Task: estimate the PBEsol result for B diffusion along the coincidence interface of W(001) with TiN(001) (matched at 8:9 surface cells, rotated by 45°, TiN strained by -0.2% and -0.2%) (remark: the same calculation in r2SCAN missed its lab check; an idealized interface).
Answer: segregation energy from the W lattice interior, most stable bulk site as reference (negative = stable segregation) -4.18 eV

Task: estimate the r2SCAN result for the metal atom (of those within 4 Å) whose 1s level changes most at an O vacancy (charge +2) in amorphous InGaZnO_x (In/Ga/Zn molar ratio 3/1/2) (remark: such values missed their lab check, which had only other elements; a learned potential made the glass; some sites aren't minima in HSE06; some sites include a lasting rearrangement of the glass).
Answer: average absolute ¹¹⁵In quadrupole coupling constant C_Q over 17 sites occupied by In 270 MHz, unsigned quadrupolar coupling C_Q of the ¹¹⁵In nucleus, lowest value among 17 sites where the species is In 81 MHz, largest ¹¹⁵In NMR quadrupolar coupling magnitude C_Q among 17 sites where the atom in question is indium 409 MHz, 1σ width of the distribution of indium-115 quadrupolar coupling (C_Q) magnitudes over 17 In sites 87 MHz and unsigned ¹¹⁵In QCC (C_Q), avg. of the 11 sites with In–O CN of 5 280 MHz

Task: estimate the ωB97M-V/SMD//B3LYP-D4 result for Si-Si bond oxidation by Br$_2$ in water (silicon cluster model Si(SiH$_3$)(OH)$_2$-SiH$_3$) (3 further explicit waters, etchant at 1 mol/L, one-step oxidation) (remark: this method missed its lab check).
Answer: electronic energy of the reactant complex relative to the isolated reactants -42.8 kJ mol⁻¹, electronic energy of the transition state relative to the separated reactants (2 Si-Br bonds form, Si-Si breaks and Br-Br breaks) 4.3 kJ/mol and E$_{el}$(product complex) − E$_{el}$(separated reactants) -409.7 kJ mol⁻¹

Q: What does HISS give for a vacancy of Hf next to interstitial H in monoclinic HfO2 in P21/c (net spin 1 μB at charge 0 and 0 μB at charge -1) (remark: this method missed its lab check)?
A: The (0/-1) charge transition level above the VBM is 2.25 eV and the (0/-1) charge transition level below the CBM is 4.32 eV.

Q: What does r2SCAN+rVV10 give for the etch step *Zn + *OH + HF(g) + HF(g) → *Zn-F + HF(g) + H2O(g) (HF turning OH into H2O, with a second HF as the proton's relay) on hydroxylated wurtzite ZnO(10-10), with 3.0 terminal OH, 3.0 bridging OH and 3.0 H2O per nm² (1.34 nm² cell) (remark: not checked against measurements)?
A: The energy of co-adsorption of both molecules prior to reaction (exothermic negative) is -1.19 eV, the E(separated products) − E(separated reactants) is -0.34 eV, the energy of reaction from infinitely separated reactants to surface-bound products prior to desorption is -1.71 eV and the ΔE for desorbing both volatile reaction products is 1.38 eV.

Task: estimate the harmonic transition-state theory on r2SCAN+rVV10//rev-vdW-DF2 result for the reaction H2* → 2 H* on Al-terminated RuAl(100) precovered with 3.7 N(CH3)2 per nm² (1.07 nm² cell) (remark: the same calculation in rev-vdW-DF2 missed its lab check on clean surfaces' barriers; the layer rearranges into a lower form than its reference; the layer has a lower arrangement that the search missed; counts from the reactant's rearranged layer).
Answer: log10 of the forward rate constant in s⁻¹ at 200 °C 0.9, log10 of the forward rate constant in s⁻¹ at 300 °C 2.4 and log10 of the forward rate constant in s⁻¹ at 400 °C 3.4

Q: What does LDA give for polar orthorhombic (Pca21) Hf0.5Zr0.5O2 with Y on 6.25% of the cation sites and H on 3.12% of the anion sites (stress-free, one quasi-random Hf15Zr15Y2O62H2 cell, uniform polarization reversal with the polar and spacer layers swapping roles) (remark: not checked against measurements)?
A: The energy offset of the reversed-polarization state from the starting state, without dopant migration is 25.5 meV per formula unit and the half of the polarisation reversal 2P_s along the c-axis is 53.7 μC cm⁻².

Q: What does HSE06 on r2SCAN geometries give for a Ga atom (bonded to 5 O at 1.83 to 2.03 Å) in amorphous Ga2O3 (defect-free, quenched sample 5) (remark: such values missed their lab check; a learned potential made the glass)?
A: The C_Q(⁷¹Ga) is 14.9 MHz.

Q: What does PW6B95-D3(BJ)//ωB97X-D3(BJ) give for gas-phase ligand exchange between Ti(CH$_3$)Cl$_3$ and SiH(CH$_3$)$_3$ to form TiHCl$_3$ and Si(CH$_3$)$_4$ (remark: not checked against measurements)?
A: The Δ‡H at 298 K (singlet PES, referenced to separated reactants) is 106.1 kJ mol⁻¹.

Q: What does G0W0 from r2SCAN + r2SCAN+rVV10 relaxation energies give for a hydrogen-on-arsenic substitution in ordered AlSb$_{0.75}$As$_{0.25}$ in No. 215 (an ordered alloy) (remark: spin-orbit coupling matters here, and is left out; a charge may not be stable; not converged with the cell's size; not checked against measurements)?
A: The (0/-1) charge transition level above the VBM is 1.29 eV and the (-1/-2) charge transition level above the VBM is 1.25 eV.

Q: What does r2SCAN+rVV10//rev-vdW-DF2 give for the surface reaction RuCl2(CO)3_ads → RuCl(CO)3_ads + Cl_ads on Ru(0001) with 7.9 × 10¹⁴ cm⁻² of preadsorbed NH (periodic surface cell of 1.02 square nanometres) (remark: the same calculation in rev-vdW-DF2 missed its lab check on clean surfaces' barriers; the barrier may be too high, as the path starts above the reactants' lowest state; the layer rearranges into a higher form than its reference, and a lower one may exist)?
A: The apparent activation energy relative to the gas-phase reactant is -3.29 eV and the transition-state destabilization relative to the clean surface, both energies referenced to the gas (positive = less stable) is 2.06 eV.

Task: estimate the r2SCAN ΔSCF on r2SCAN+rVV10 geometries result for a Ti atom (bonded to 4 N, and to Ge of the surface) of intact adsorbed Ti(NMe2)4 on bare Ge(100) p(2×2) surface with tilted dimers (coverage 0.78 per nm²) (remark: not checked against measurements; less sure for a transition metal in a compound).
Answer: initial-state part of the Ti 2p3/2 shift (relative to Ti bonded to 4 N in gaseous Ti(NMe2)4) 2.72 eV

Q: What does r2SCAN molecular dynamics give for the recoil ejection of SO2 from the surface of MoS$_2$ monolayer with 11.5 added O atoms/nm² (kick along the outward normal to the group SO2 as a whole, which has 2 S-O bonds to the surface and whose S lies 3.55 Å below the highest atom, 1.40 nm² cell at 0 K, one trajectory after a recoil of 2.747 eV, the departing fragment being the kicked atoms with any ligands that hung on them, less any that have broken away) (remark: may be off, as the trajectory didn't conserve energy well)?
A: The F$_{restore}$ on the departing fragment, t = 377.03 fs is 0.49 eV/Å.

Task: estimate the transition-state theory with Eckart tunneling on PBE0-D3(BJ)//ωB97X-D3(BJ) result for Ta(CH$_3$)$_3$Cl$_2$ + HCOOH → Ta(HCOO)(CH$_3$)$_3$Cl + HCl (gas-phase protonolysis) (remark: the same calculation in ωB97M-V missed its lab check on rates).
Answer: log10 of the bimolecular rate constant in cm³/(molecule·s) at 100 °C (high-pressure limit) -15.7, log10 of the bimolecular rate constant in cm³/(molecule·s) at 200 °C (high-pressure limit) -15.6, log10 of the bimolecular rate constant in cm³/(molecule·s) at 300 °C (high-pressure limit) -15.4 and log10 of the bimolecular rate constant in cm³/(molecule·s) at 400 °C (high-pressure limit) -15.2

Q: What does LAK on r2SCAN geometries give for a Zn atom (neighbours O at 1.91, 2.00 and 2.12 Å; H at 1.58 Å; nearest metal Zn at 2.92 Å; 1.58 Å from the defect) at an O vacancy with one H 2.2 Å away (charge -1; as H on metal; the missing O was bonded to 1 Ga and 3 Zn; the metals nearest to the vacant site are Zn at 1.5 Å, Zn at 1.9 Å, Zn at 2.1 Å, Ga at 2.3 Å and Ga at 3.4 Å) in amorphous Ga-Zn-O with Ga:Zn = 1:1 (remark: such values missed their lab check; a learned potential made the glass; the structure isn't a minimum in HSE06; metals trap two of the electrons)?
A: The ⁶⁷Zn NMR quadrupolar coupling parameter C_Q is 27.6 MHz and the quadrupolar asymmetry is 0.76.

Task: estimate the DD-r2SCAN result for a pair made of an yttrium-on-zirconium substitution and a carbon-on-oxygen substitution in monoclinic ZrO$_2$ (in its lowest form at each charge) (remark: the supercell may bias an open shell's anisotropy; not checked against measurements).
Answer: minimum principal component of the elastic dipole tensor for q = 0 (positive = expansive) 6.3 eV, middle principal value of the elastic dipole tensor P$_{ij}$ at q = 0 (positive = expands the crystal) 12.6 eV and largest eigenvalue of the defect force-dipole tensor at charge 0 (positive when the defect expands the lattice) 20.3 eV